First-principles data

With r²SCAN, we obtain for an O atom (bonded to 2 In and 1 Ga; 2.53 Å from the defect) at an O vacancy holding one H (charge -1; as H on metal; the missing O was bonded to 2 In and 1 Ga; nearest metals In at 1.4 Å, In at 2.1 Å, Ga at 2.7 Å, Ga at 3.2 Å and Zn at 3.2 Å) in reduced-density amorphous InGaZnO$_4$ (ρ = 5.53 g cm⁻³) (remark: such values missed their lab check; a learned potential made the glass; it may ionize in a larger cell; metals trap two of the electrons, and in HSE06 such forms are almost never as stable as charge +1) a quadrupole coupling C_Q of ¹⁷O of 5.84 MHz and a field-gradient asymmetry η of 0.34.